Simulation summary

monoclinic HfO2 in P21/c, S on O's site, charge +1, spin 1/2, on the O site with 3 Hf at a mean 2.08 Å, about C1 symmetry, nucleus: O with 3 Hf at 2.06 to 2.23 Å and 1 S at 2.35 Å, 2.35 Å from the atom with the most spin
functional: r²SCAN on HSE06 geometries
remark: this charge is never the stable one; in a test radical the isotropic part was over 25% off the all-electron value
isotropic ¹⁷O hyperfine coupling a: -62.3 MHz
axial ¹⁷O hyperfine coupling b (A∥ = a + 2b): -43.9 MHz

near-interface Ge dangling bond with two Si and one Ge back-bonds at SiO<sub>2</sub> on strain-relaxed Si<sub>0.75</sub>Ge<sub>0.25</sub>(001), 1.4 Å into the Si0.75Ge0.25 from interface 1, total charge 0, reaction: Ge• + H2 → Ge-H + H
functional: HISS
remark: one path at one site in one model; the released atom ends up bonded, not free; an end point may not be fully relaxed; the same calculation in HSE06 missed its lab check
reverse barrier: 0.92 eV

wurtzite aluminum nitride in P6<sub>3</sub>mc, substitutional As on the Al site, charge -3, spin 1/2, about C1 symmetry, nucleus: Al with 4 N at 1.86 to 1.90 Å, 4.8 Å from the atom with the most spin
functional: PBEsol on HSE06 geometries
remark: this charge is never the stable one
quadrupole coupling eQVzz/h of ²⁷Al: -2.72 MHz
net spin on the atom (in its Voronoi cell): 0.009 electrons

amorphous phase of GeS<sub>2</sub>, reaction Ge-S + H2O → Ge-OH + H-S of one molecule with one Ge-S bond, breaking one 2.15 Å bond, chosen for its low saddle-point energy, between an attacked Ge with 3 S ligands and a leaving S linking 2 Ge at an angle of 105°
functional: r²SCAN on r²SCAN+rVV10 geometries
remark: not checked against measurements; a learned potential made the glass
energy of the molecule beside the bond before it reacts (relative to the free gas and the empty glass): -1.26 eV